First-principles data

According to transition-state theory on r2SCAN+rVV10, MoO2Cl2 adsorbed on a full inhibitor layer of pyridine (bound by pyridine → C5H4N* + H*; 3.8 per nm²), less one molecule per cell, on clean (001) surface of C54-type TiSi2 (1.57 nm² cell) (remark: not checked against measurements; the slab has a lower form; with estimated vibrations) has a Arrhenius activation energy of molecular desorption (400 °C) of 1.62 eV, a log10 of the prefactor of molecular desorption in s⁻¹ (400 °C) of 17.9, a log10 of the rate constant of molecular desorption in s⁻¹ (250 °C) of 2.2, a log10 of the rate constant of molecular desorption in s⁻¹ (400 °C) of 5.7 and a log10 of the rate constant of molecular desorption in s⁻¹ (550 °C) of 7.9.
At the r2SCAN+rVV10//rev-vdW-DF2 level, CH3 adsorbed on Ru/Si-terminated CsCl-type RuSi(110) (remark: the same calculation in rev-vdW-DF2 missed its lab check) shows an adsorption energy (negative if bound) of -1.68 eV and a formation energy (against CH4(g) and H2(g)) of 0.66 eV.
At the HSE level, an O vacancy near the interface of amorphous HfO2 on amorphous InGa3Zn2O8 (0.7 Å into the amorphous InGa3Zn2O8 from interface 1, at a site bonded to 1 Ga + 1 Hf + 1 Zn, Fermi level at the VBM of amorphous InGa3Zn2O8, against O2 molecules) (remark: one site in one model; not checked against measurements) shows a formation energy (charge 0) of 3.24 eV.
According to GGA-PBEsol, polar orthorhombic (Pca21) ZrO2 with La on 6.25% of the cation sites and compensating vacancies on 1.56% of the O sites, with the dopants filling adjacent cation planes in turn, normal to the polar phase's b axis (stress-free, Zr30La2O63 cell) (remark: not checked against measurements) has a lattice constant a of 5.285 Å, a lattice constant b of 5.079 Å and a lattice constant c of 5.112 Å.
At the HSE06 on r2SCAN geometries level, a Zn atom (bonded to 4 O; to 5 O without the defect; 3.48 Å from the defect) at an O vacancy holding one H (charge +1; as H on metal; the missing O was bonded to 1 In, 1 Ga and 2 Zn; nearest metals Ga at 1.9 Å, Zn at 2.3 Å, Zn at 2.4 Å, In at 2.5 Å and Zn at 3.2 Å) in amorphous InGaZnO4 (remark: such values missed their lab check; a learned potential made the glass) shows a quadrupole coupling C_Q of ⁶⁷Zn of 12.8 MHz.
According to DD-r2SCAN + one-dimensional multiphonon theory with HSE06 coupling, interstitial Au in 4H-silicon carbide (net spin 0 μB at charge +1 and 1 μB at charge 0, in a metastable form at charge +1) (remark: one charge is never the lowest (negative U); depends on where the coupling is taken; such values missed their lab check badly, and real capture can be far faster) has a direct multiphonon capture cross-section at 300 K (hole capture at charge 0) of 2.2e-22 cm².
At the HISS level, missing O atom with N added, near the boundary of amorphous HfO2 on amorphous InGaZn4O7 (0.6 Å into the amorphous InGaZn4O7 from interface 1) (remark: one site in one model; a metastable level in HSE06; the same calculation in HSE06 missed its lab check) shows a transition level above valence band of amorphous InGaZn4O7 (+1/0) of 2.15 eV and a transition level above valence band of amorphous InGaZn4O7 (0/-1) of 2.26 eV.
At the r2SCAN+rVV10 level, SiH3(NEt2) adsorbed on bare Mo(110) (coverage 0.89 per nm², intact) (remark: at best metastable, as a reacted form is lower in r2SCAN+rVV10) shows a net Bader charge on the adsorbate of -0.68 e and a work function change on adsorption of -0.86 eV.
At the rev-vdW-DF2//r2SCAN+rVV10 level, the etch step (*Ge)SiHF2 + HCl(g) → *GeH + SiHClF2(g) (HCl breaking the last Si-Ge back bond) on H-covered Ge(111) with one adatom bound to each topmost Ge (1.25 nm² cell) (remark: not checked against measurements) shows an adsorption energy before reaction (negative if bound) of -0.19 eV, a reaction energy (from the separated reactants to the separated products) of -0.62 eV, a reaction energy (from the separated reactants to the adsorbed products, before desorption) of -0.80 eV and a desorption energy of the gaseous product of 0.18 eV.
According to r2SCAN-D4//ωB97X-D3(BJ), the gas-phase dissociative electron attachment e⁻ + Hdmap → CH3CH(CH2)OH + NMe2⁻ (parent molecule: 1-dimethylamino-2-propanol) (remark: not checked against measurements) has a thermochemical threshold energy at 0 K of 2.63 eV.
According to r2SCAN+rVV10, c-CeO2(110) (fluorite, Fm-3m, free-standing slab, 8 cation layers) (with 1 NH3 taken up on each face per 42 Å² cell) (remark: not checked against measurements) has a mean bond length in cation layer 1 (counted from the surface, mean of both faces) of 2.285 Å, a mean bond length in cation layer 2 (counted from the surface, mean of both faces) of 2.352 Å, a mean bond length in cation layer 3 (counted from the surface, mean of both faces) of 2.348 Å and a mean bond length in cation layer 4 (counted from the surface, mean of both faces) of 2.351 Å.
According to r²SCAN, Al2O3 [R-3c] (corundum-type structure, in tension along [0001], other stresses relaxed) has a distance between the Al-O neighbours that the load stretches most (at 12.5% tensile strain) of 2.054 Å.
At the transition-state theory on optB88-vdW//r2SCAN+rVV10 level, the reaction N-H* + WCl5 → N-WCl4* + HCl at a full inhibitor layer of acetic acid (bound by AcOH + NH2* → C2H3O2* + NH3; 4.3 per nm²) on amorphous Si3N4, surface groups: 4.3 NH2/nm² + 4.3 NH/nm² (1.16 nm² cell, gas at 10 Pa) (remark: not checked against measurements; its edge-sharing tetrahedra may be unusually reactive; one patch of a glass that a learned potential made; the slab has a lower form; with estimated vibrations) shows a log10 of the rate constant of the reaction from the adsorbed state in s⁻¹ (400 °C) of -0.8.
At the RPBE on rescaled rev-vdW-DF2 geometries level, substitutional Mg at the Co site 4.1 Å below the Al/Co-terminated CoAl(110) surface (remark: the same calculation in rev-vdW-DF2 missed its lab check on pure metals) shows a substitution energy (Mg taken from solid Mg, Co returned to ferromagnetic solid Co) of 2.31 eV.
At the transition-state theory with Eckart tunneling on CCSD(T)//ωB97X-D3(BJ) level, the bimolecular oxidative-addition reaction between PtCl2(CO)2(g) and H2(g) producing PtH2Cl2(CO)2(g) (remark: the same calculation in ωB97M-V missed its lab check on rates; may be far slower at low pressure; its basis overbinds saddles with such heavy atoms, so the barrier is probably too low) shows a log10 of the rate constant in cm³ molecule⁻¹ s⁻¹ (100 °C, high-pressure limit) of -30.0, a log10 of the rate constant in cm³ molecule⁻¹ s⁻¹ (200 °C, high-pressure limit) of -26.1, a log10 of the rate constant in cm³ molecule⁻¹ s⁻¹ (300 °C, high-pressure limit) of -23.5 and a log10 of the rate constant in cm³ molecule⁻¹ s⁻¹ (400 °C, high-pressure limit) of -21.7.
At the r2SCAN+rVV10 level, the reaction Si-F + HCl → Si-Cl + HF of one molecule with one Si-F bond in fluorosilicate glass (SiOF) with 7% F (modelled as Si36F8O68) (at one 1.58 Å bond picked as typical, with the attacked Si bonded to F at 1.58, O at 1.60, O at 1.60 and O at 1.62 Å, and the leaving F to 1 Si) (remark: the glass is a bond-switching model) shows a zero-point correction to the energy of the molecule beside the bond before it reacts (relative to the free gas and the empty glass) of 0.04 eV, a zero-point correction to the transition-state energy (relative to the free gas and the empty glass) of 0.01 eV and a zero-point correction to the reaction energy (from the free gas and the empty glass, with the by-product removed to the gas) of 0.03 eV.
According to rev-vdW-DF2//r2SCAN+rVV10, the reaction SiH3CH3(g) → SiH2CH3* + H* (dissociative adsorption) at the two atoms of the upper terrace's last dimer (bare Si and bare Si) on clean Si(001)-2×1 with rebonded SB steps (4.73 nm² cell) (remark: r2SCAN+rVV10 missed its lab check on barriers; a structure isn't fully relaxed; the steps were kept buckled, though a level form with spins is lower in some methods) has an activation barrier (from the adsorbed state) of 0.27 eV and an overall barrier (largest rise from any state to a later one) of 0.27 eV.
According to rev-vdW-DF2, the dissociation of adsorbed cyclo[CH(SiH3)CHCHCHCH] into adsorbed Cp and SiH3 on the Si-terminated TiSi(210) surface (lattice parameters b < c < a) (remark: not checked against measurements) has a reaction energy (each species adsorbed separately) of -0.65 eV.
At the ωB97X-D3(BJ) level, the transition state of the gas-phase oxidative addition Pt(CH3)2(cod) + HI → PtH(CH3)2(cod)I (singlet path; cod: 1,5-cyclooctadiene) shows a I-H distance (breaking bond) of 1.87 Å, a I-H Mayer bond order (breaking bond) of 0.53, a Pt-I distance (forming bond) of 2.90 Å, a Pt-I Mayer bond order (forming bond) of 0.35, a Pt-H distance (forming bond) of 1.70 Å and a Pt-H Mayer bond order (forming bond) of 0.40.
According to scalar-relativistic r2SCAN, the isolated neutral B–Kr diatomic system (lowest electronic state found, spin-unrestricted) has an expectation value of S² (0.4 Å apart) of 3.75, an expectation value of S² (0.45 Å apart) of 3.75, an expectation value of S² (0.5 Å apart) of 3.75, an expectation value of S² (0.6 Å apart) of 3.76, an expectation value of S² (0.7 Å apart) of 3.76 and an expectation value of S² (0.8 Å apart) of 0.76.
At the RPBE ΔSCF on r2SCAN+rVV10 geometries level, a surface Ru atom (bonded to 9 Ru, and to O of the adsorbate; 1.2 Å below the adsorbate-free surface's top heavy atom) beside intact adsorbed acetylacetone (enol) on Ru(0001)-(2×2) with 0.25 ML of O in hcp sites (coverage 0.99 per nm²) (remark: its lab check passed, but had no case like this) shows a core-level Ru 3d5/2 binding energy (from the Fermi level, calibrated to one measured line) of 279.73 eV and a core-level Ru 3d5/2 binding-energy shift (relative to the substrate's own line) of -0.26 eV.
According to RPBE on r2SCAN+rVV10 geometries, a shorted parallel-plate capacitor made of (0001)-oriented WZ Al0.75Sc0.25N and (111)-oriented, tantalum-terminated TaC electrodes (8 cation planes thick, ordered alloy with zigzag chains of the rarer cation, rock-salt TaC strained to fit the film, abrupt single-domain model) (remark: not checked against measurements) has an out-of-plane electric field in the film (negative if it opposes the polarization) of -4.8 MV/cm.
At the GGA-PBEsol level, migration of the Mn interstitial in cubic C (carbon) [Fd-3m] (path: the lowest for long-range travel, charge +1) (remark: the same calculation in r2SCAN missed its lab check) shows a migration volume (positive if pressure raises the barrier) of 1.3 Å³, a slope of the migration barrier with tensile biaxial strain in the (001) plane (minimum over orientations) of -116 meV/%, a slope of the migration barrier with tensile biaxial strain in the (001) plane (maximum over orientations) of -34 meV/%, a slope of the migration barrier with tensile strain under uniaxial stress along [110] (minimum over orientations) of -135 meV/% and a slope of the migration barrier with tensile strain under uniaxial stress along [110] (maximum over orientations) of 62 meV/%.
At the LAK on r2SCAN geometries level, a Ga atom (bonded to 4 O at 1.80 to 1.89 Å) (the higher in coupling of 2 such) in amorphous 4:2:3 indium-gallium-zinc oxide (defect-free, quenched sample 2) (remark: such values missed their lab check; a learned potential made the glass) shows a quadrupole coupling C_Q of ⁷¹Ga of 16.8 MHz.